DFT results

We ran PBEsol on As1 Ca2 Fe2 P3 Rh2 (C2) and found that its mean distance from P to its 5 nearest neighbours is 2.330 Å and its mean distance from As to its 5 nearest neighbours is 2.418 Å.

We ran r²SCAN on Lu2Cu2Co2As3P (C2) and found that its mean distance from P to its 5 nearest neighbours is 2.259 Å and its mean distance from As to its 5 nearest neighbours is 2.389 Å.

When Ca2Rh2Fe2As3P (C2) is calculated with PBEsol, the mean distance from P to its 5 nearest neighbours is 2.342 Å and the mean distance from As to its 5 nearest neighbours is 2.438 Å.